First-principles data

ZrO2 with the monoclinic P21/c structure and 6.25% cationic substitution by Ce, epitaxially strained to the (001) plane of the polar phase at +2% biaxial strain, in its own lowest-energy orientation, single Zr30Ce2O64 SQS / HSE06 on r²SCAN+rVV10 geometries (remark: not checked against measurements) / computed band gap (counting any defect levels): 4.08 eV
polar orthorhombic (Pca21) Hf0.5Zr0.5O2 with Al on 12.5% of the cation sites and compensating vacancies on 3.12% of the O sites, clamped to the polar phase's (001) plane at -2% biaxial strain, in its own lowest orientation, one quasi-random Hf14Zr14Al4O62 cell / r²SCAN+rVV10 (remark: not checked against measurements) / computed band gap (counting any defect levels): 3.80 eV
perovskite SrZrO3 with 2 Y for Zr and 1 O vacancy in 8 formula units, lowest arrangement found, stress-free, space group Pm / LDA (remark: not checked against measurements) / computed band gap: 2.82 eV
rocksalt-structured AlN with 8.33% of its cation sites taken by Li and 16.7% by Ti, zero external stress, random alloy modelled by one Al36Ti8Li4N48 SQS / HSE06 on r²SCAN+rVV10 geometries (remark: this method missed its lab check) / computed band gap (counting any defect levels): 1.97 eV
bilayer of H-MoSeTe (Se-Mo-Te from the bottom) in AbA BcB stacking, site order: bottom to top, uppercase = anion / r²SCAN+rVV10 (remark: not checked against measurements) / computed band gap: 0.79 eV
an antiparallel bilayer of GaSe-type AlS on GaS in AbbA BaaB stacking, sites lettered from the bottom, anions in capitals, strained to a common lattice / HSE06 on r²SCAN+rVV10 geometries (remark: not checked against measurements) / computed band gap: 2.59 eV
wurtzite AlN with Zn on 12.5% of the cation sites and Sn on 12.5% of the cation sites, stress-free, one quasi-random Al36Zn6Sn6N48 cell / HSE06 on r²SCAN+rVV10 geometries (remark: this method missed its lab check) / computed band gap (counting any defect levels): 2.65 eV
polar orthorhombic (Pca21) ZrO2 with Al on 3.12% of the cation sites and V on 3.12% of the cation sites, stress-free, one quasi-random Zr30AlVO64 cell, uniform polarization reversal through the tetragonal structure / HSE06 on r²SCAN+rVV10 geometries / computed band gap (at the transition state): 3.67 eV
wz-AlN with Zr and compensating vacancies on 6.25% and 2.08% of the cation lattice sites, respectively, (0001) layer, +3% biaxial strain, one quasi-random Al44Zr3N48 structure, lowest polarization-inversion path found with no constraint on the path, 48 formula units / HSE06 on r²SCAN+rVV10 geometries / computed band gap (at the transition state): 3.75 eV
orthorhombic antipolar HfO2 (space group No. 61, Pbca) containing holmium on 6.25% of its cation sites and charge-balancing oxygen vacancies on 1.56% of its O sites, zero external stress, random alloy modelled by one Hf30Ho2O63 SQS / PBEsol (remark: not checked against measurements; 4f levels left out) / computed band gap (counting any defect levels): 3.88 eV
polar orthorhombic (Pca21) Hf0.5Zr0.5O2 with Ba on 3.12% of the cation sites and Ta on 6.25% of the cation sites, stress-free, one quasi-random Zr15Hf14Ta2BaO64 cell, uniform polarization reversal with the polar and spacer layers swapping roles / HSE06 on r²SCAN+rVV10 geometries / computed band gap (at the transition state): 5.44 eV
perovskite SrZrO3 with 1 W for Zr and 1 Sr vacancy in 8 formula units, lowest arrangement found, stress-free, space group P1 / r²SCAN+rVV10 (remark: not checked against measurements) / computed band gap: 2.88 eV
Li-Hf co-doped h-BN-like AlN (2.08% Li, 4.17% Hf of cation sites), constrained to be planar, zero external stress, random alloy modelled by one Al45Hf2LiN48 SQS / LDA (remark: the same calculation in HSE06 missed its lab check) / computed band gap (counting any defect levels): 3.14 eV
zb-GaN:Li,Ti with Li on 4.17% and Ti on 8.33% of cation sites, zero external stress, random alloy modelled by one Ga42Ti4Li2N48 SQS / HSE06 on r²SCAN+rVV10 geometries (remark: this method missed its lab check) / computed band gap (counting any defect levels): 2.46 eV
Sr and Zr co-doped wurtzite GaN (25% and 25% of cation sites, respectively), zero stress, single Ga24Sr12Zr12N48 SQS, homogeneous polarization switching via the nonpolar h-BN-like phase / HSE06 on r²SCAN+rVV10 geometries / computed band gap (at the transition state): 2.20 eV
In and La co-doped wurtzite AlN (8.33% and 8.33% of cation sites, respectively), zero external stress, single Al40In4La4N48 SQS cell, lowest-lying free (unconstrained) switching path found, 48-f.u. cell / HSE06 on r²SCAN+rVV10 geometries / computed band gap (at the transition state): 3.50 eV
wurtzite Zn0.67Mg0.33O containing 8.33 at.% calcium relative to total cations, zero stress, single Zn28Mg16Ca4O48 SQS, homogeneous polarization switching via the nonpolar h-BN-like phase / HSE06 on r²SCAN+rVV10 geometries / computed band gap (at the transition state): 3.46 eV
Sc-doped polar orthorhombic HfO2 (Pca2₁) with Sc on 12.5% of cation sites and charge-compensating vacancies on 3.12% of O sites, biaxially strained (-2%) (001) film, single Hf28Sc4O62 SQS, coherent polarization reversal by exchange of the polar and nonpolar spacer layers / HSE06 on r²SCAN+rVV10 geometries / computed band gap (at the transition state): 5.49 eV
Ruddlesden-Popper Sr4Ti3O10 with 1 K for Sr and 1 Ta for Ti in 2 formula units, lowest arrangement found, stress-free, space group C2 / PBEsol (remark: not checked against measurements) / computed band gap: 1.85 eV
Ruddlesden-Popper Ca4Hf3O10, (001) film at +2% biaxial strain, space group P21/c / r²SCAN+rVV10 (remark: not checked against measurements; the Ruddlesden-Popper cell can't hold tilts that may lower it) / computed band gap: 4.87 eV
HfSSe (Se-Hf-S from the top) on ZrS2 in the AbC AbC stacking, stacking sequence read from the bottom up, capital letters denote anions, lattice-matched by strain / HSE06 on r²SCAN+rVV10 geometries (remark: not checked against measurements) / computed band gap: 1.25 eV
6-layer stack of BN in Ab Bc Ca Ab Bc Ab stacking, site order: bottom to top, uppercase = anion / optB86b-vdW (remark: not checked against measurements) / computed band gap: 3.84 eV
monoclinic (P21/c) HfO2 with Al on 6.25% of the cation sites and W on 3.12% of the cation sites, stress-free, one quasi-random Hf29Al2WO64 cell / HSE06 (remark: not checked against measurements) / computed band gap (counting any defect levels): 4.01 eV
polar orthorhombic (Pca21) Hf0.5Zr0.5O2 with Ba on 3.12% of the cation sites and compensating vacancies on 1.56% of the O sites, clamped to the polar phase's (111) plane at 0% biaxial strain, in its own lowest orientation, one quasi-random Zr16Hf15BaO63 cell / LDA (remark: not checked against measurements) / computed band gap (counting any defect levels): 3.79 eV
polar orthorhombic (Pca21) ZrO2 with Ho on 18.8% of the cation sites and compensating vacancies on 4.69% of the O sites, stress-free, one quasi-random Zr26Ho6O61 cell / HSE06 on r²SCAN+rVV10 geometries (remark: not checked against measurements; the polar phase is strongly distorted; a more distorted form of the stress-free polar phase is lower; 4f levels left out) / computed band gap (counting any defect levels): 5.02 eV
Y-doped polar orthorhombic HfO2 (Pca2₁) with Y on 6.25% of cation sites and charge-compensating vacancies on 1.56% of O sites, biaxially strained (-1%) (001) film, single Hf30Y2O63 SQS, coherent polarization reversal by exchange of the polar and nonpolar spacer layers / HSE06 on r²SCAN+rVV10 geometries / computed band gap (at the transition state): 5.38 eV
antipolar orthorhombic (Pbca) ZrO2 with Ga on 6.25% of the cation sites and compensating vacancies on 1.56% of the O sites, clamped to the polar phase's (001) plane at -3% biaxial strain, in its own lowest orientation, one quasi-random Zr30Ga2O63 cell / HSE06 on r²SCAN+rVV10 geometries (remark: not checked against measurements) / computed band gap (counting any defect levels): 5.12 eV
zb-GaN:Be,Si with Be on 8.33% and Si on 8.33% of cation sites, zero external stress, random alloy modelled by one Ga40Be4Si4N48 SQS / HSE06 on r²SCAN+rVV10 geometries (remark: this method missed its lab check) / computed band gap (counting any defect levels): 3.37 eV
2D α-In2Se3-like GaInSeTe2 with the bottom-to-top atomic sequence Te-Ga-Se-In-Te, initialized polar with the tetrahedrally coordinated metal underneath the octahedrally coordinated one, then relaxed / r²SCAN (remark: not checked against measurements) / computed band gap: 0.72 eV
α-PbO2-type TiO2 with 1 Dy for Ti and 1 F for O in 16 formula units, lowest arrangement found, stress-free, space group P1 / HSE06 on r²SCAN+rVV10 geometries (remark: not checked against measurements; the α-PbO2-type cell's phonons weren't tested; 4f levels left out) / computed band gap: 4.33 eV
P42/nmc-phase Hf0.5Zr0.5O2 whose cation sites are 12.5% Ta and whose anion sites are 6.25% N, zero external stress, random alloy modelled by one Hf14Zr14Ta4O60N4 SQS / HSE06 (remark: not checked against measurements; the tetragonal cell is distorted, and is tetragonal only on average) / computed band gap (counting any defect levels): 4.80 eV
wurtzite ZnO with Li on 25% of the cation sites and Ga on 25% of the cation sites, stress-free, one quasi-random Zn24Li12Ga12O48 cell / HSE06 on r²SCAN+rVV10 geometries (remark: this method missed its lab check) / computed band gap (counting any defect levels): 2.24 eV